DFT-PBEsol gives an isolated Nb adatom at the B-type step (triangular microfacet) on Rh(111) (remark: the adatom is metastable, as it's lower once it enters or rearranges the surface) a distance to the nearest Rh atom at the step's foot of 2.45 Å, a q$_{Bader}$ at the step foot of 1.12 e and a size of the Hirshfeld local spin moment at the step foot of 0.00 Bohr magnetons.